Calculated properties

When the reaction Rh(Me-amd)(CO)2* + O* → Rh(Me-amd)(CO)* + CO2* on Rh(111) (Me-amd: N,N'-dimethylacetamidinate) is calculated with RPBE//rev-vdW-DF2 (remark: this method puts whole depositions too far uphill), the ΔEr (each adsorbed species calculated separately) is -0.21 eV.
When the reaction SiCl2I* → SiClI* + Cl* on Ni-terminated δ-Ni2Si(100) (axes b < a < c) is calculated with r²SCAN+rVV10//rev-vdW-DF2 (remark: not checked against measurements; a bond is so stretched that an adsorbate may be little more than its pieces; an adsorbate has partly split), the ΔEr (each adsorbed species calculated separately) is -0.37 eV.
When the dissociation of adsorbed CHNH into adsorbed CH and NH on the Si-terminated C54 TiSi₂(111) surface is calculated with r²SCAN+rVV10//rev-vdW-DF2 (remark: not checked against measurements), the ΔEr (each adsorbed species calculated separately) is -0.41 eV.
When *N₂H₄ + *F → *NH₂NH + *HF on Mo(110) is calculated with RPBE//rev-vdW-DF2 (remark: not checked against measurements), the ΔEr (each adsorbed species calculated separately) is 0.34 eV.
When the surface reaction AlClI* → AlI* + Cl* on the Al-terminated γ-TiAl(110) surface is calculated with rev-vdW-DF2 (remark: this method puts whole depositions too far uphill), the ΔEr (each adsorbed species calculated separately) is 0.26 eV.
When the reaction F* + BuSH → SBu* + HF (BuSH = butanethiol) on amorphous SiO₂ bearing 4.1 fluorine atoms per square nanometer (supercell area of 1.45 nm²) is calculated with ωB97M-V//r²SCAN+rVV10 (remark: not checked against measurements; one patch of a glass that a learned potential made; the slab has a lower form), the adsorbed-product state energy with respect to the isolated reactants is 0.30 eV, the ΔE_rxn (separated reactants → separated products) is 0.56 eV and the desorption energy of the gaseous by-product is 0.26 eV.
When the reaction APTES → C9H22NO3Si* + H* (by N-H scission; APTES = (3-aminopropyl)triethoxysilane) on amorphous HfO2 with 6.7 OH per nm² (1.19 nm² cell) is calculated with optB88-vdW//r²SCAN+rVV10 (remark: not checked against measurements; one patch of a glass that a learned potential made), the reaction energy to the adsorbed products relative to the separated reactants (annealed surface) is -1.27 eV.
When the reaction AlBrI2* → AlBrI* + I* on Al-terminated Al3Ti(110) is calculated with RPBE//rev-vdW-DF2 (remark: this method puts whole depositions too far uphill), the ΔEr (each adsorbed species calculated separately) is -0.12 eV.
We ran r²SCAN+rVV10//rev-vdW-DF2 on the bond scission of adsorbed CH₃C(C)C(CH₂)CH₃ that gives CH₃C(C)C(CH)CH₃* and H* on ruthenium (0001) (remark: not checked against measurements) and found that its ΔEr (each adsorbed species calculated separately) is -0.62 eV.
When F loss from SiF₂I₂* to give SiFI₂* and F* on the Si-terminated (10-11) facet of hexagonal-phase MoSi₂ is calculated with RPBE//rev-vdW-DF2 (remark: not checked against measurements; an adsorbate has partly split), the ΔEr (each adsorbed species calculated separately) is -0.27 eV.
We ran r²SCAN+rVV10//rev-vdW-DF2 on the elementary step TaF* + H* → Ta* + HF* on Al₃Ta(110) with Al termination (remark: this method puts whole depositions too far uphill) and found that its ΔEr (each adsorbed species calculated separately) is 2.26 eV.
When the reaction [C8H17S]* + MoCl5 → Cl* + [C8H17S]MoCl4 at a full inhibitor layer of 1-octanethiol (bound by OctSH + OH* → C8H17S* + H2O; 4.5 per nm²) on amorphous Al2O3 with 7.2 OH per nm² (1.11 nm² cell) is calculated with HSE06-D3(BJ)//r²SCAN+rVV10 (remark: not checked against measurements; one patch of a glass that a learned potential made; the slab has a lower form), the adsorbed-product state energy with respect to the isolated reactants is -1.35 eV.
We ran optB88-vdW//rev-vdW-DF2 on cleavage of bromine from surface-bound WBr₂, with WBr and Br both staying adsorbed, on tetragonal WSi₂(112) terminated by silicon (remark: this method puts whole depositions too far uphill) and found that its ΔEr (each adsorbed species calculated separately) is -0.31 eV.
When the reaction SiFI3* → SiFI2* + I* on Ru/Si-terminated CsCl-type RuSi(110) is calculated with RPBE//rev-vdW-DF2 (remark: not checked against measurements), the ΔEr (each adsorbed species calculated separately) is -1.80 eV.
When the reaction SiHCl2* → SiCl2* + H* on Si-terminated TaSi2(10-12) is calculated with RPBE//rev-vdW-DF2 (remark: not checked against measurements), the ΔEr (each adsorbed species calculated separately) is -0.14 eV.
When the reaction [C2H3O2]* + Hf(NMe2)4 → NMe2* + [C2H3O2]Hf(NMe2)3 (Hf(NMe2)4 = tetrakis(dimethylamido)hafnium) at a full inhibitor layer of acetic acid (bound by AcOH + OH* → C2H3O2* + H2O; 3.4 per nm²) on model native oxide of W: a-WO₃, 4.1 OH nm⁻² (supercell area of 1.46 nm²) is calculated with rev-vdW-DF2//r²SCAN+rVV10 (remark: not checked against measurements; may be too low, as electrons probably enter the slab's coarsely sampled conduction band; one patch of a glass that a learned potential made), the adsorbed-product state energy with respect to the isolated reactants is -1.89 eV and the ΔE_rxn (separated reactants → separated products) is -0.88 eV.
When hydrogen abstraction from HCOOH* by acac*, yielding HCOO* and Hacac*, on Cu(111) (Hacac: acetylacetone (enol), acac: acetylacetonate) is calculated with r²SCAN+rVV10//rev-vdW-DF2 (remark: not checked against measurements), the ΔEr (each adsorbed species calculated separately) is -0.33 eV.
We ran optB88-vdW//rev-vdW-DF2 on Sc(CH₃CH(CH₂)CH₃)Br₂* + H* → ScBr₂* + CH₃CH(CH₃)CH₃* on the Al/Sc-terminated Al₃Sc(111) surface (remark: this method puts whole depositions too far uphill) and found that its ΔEr (each adsorbed species calculated separately) is 0.04 eV.
We ran rev-vdW-DF2 on N(CH₃)₂ ligand dissociation on Al/Ni-terminated NiAl(110) (Al(N(CH₃)₂)F* → AlF* + N(CH₃)₂*) (remark: this method puts whole depositions too far uphill) and found that its ΔEr (each adsorbed species calculated separately) is 0.87 eV.
When *IrH(PF₃)₄ + *H → *Ir(PF₃)₄ + *H₂ on Ir(111) is calculated with optB88-vdW//rev-vdW-DF2 (remark: this method puts whole depositions too far uphill), the ΔEr (each adsorbed species calculated separately) is 0.06 eV.
We ran r²SCAN+rVV10//rev-vdW-DF2 on Al(CH₃)_ads + H_ads → Al_ads + CH₄_ads on the (0001) surface of cobalt (remark: this method puts whole depositions too far uphill) and found that its ΔEr (each adsorbed species calculated separately) is 1.08 eV.
We ran optB88-vdW//rev-vdW-DF2 on the reaction SiN(C(CH3)(NCH(CH3)2))(CH(CH3)2)* → iPr-amd* + Si* on Co/Si-terminated CoSi(100) (iPr-amd: N,N'-diisopropylacetamidinate) (remark: not checked against measurements) and found that its ΔEr (each adsorbed species calculated separately) is -0.50 eV.
When the reaction of adsorbed MoO(NH)Cl₄ with adsorbed H to produce adsorbed MoO(NH)Cl₃ and HCl on the Mo/N-terminated (001) surface of β-Mo₂N is calculated with rev-vdW-DF2 (remark: this method puts whole depositions too far uphill), the ΔEr (each adsorbed species calculated separately) is -0.50 eV.
We ran rev-vdW-DF2//r²SCAN+rVV10 on the reaction Cl* + H* → HCl(g) (recombinative desorption) at the two atoms of one dimer (Si-Cl and Si-H) on Si(001)-2×1 surface with a single subsurface C atom beneath the reactive site, otherwise clean (surface supercell of 2.36 nm²) (remark: not checked against measurements) and found that its energy of reaction to the separated products is 2.86 eV.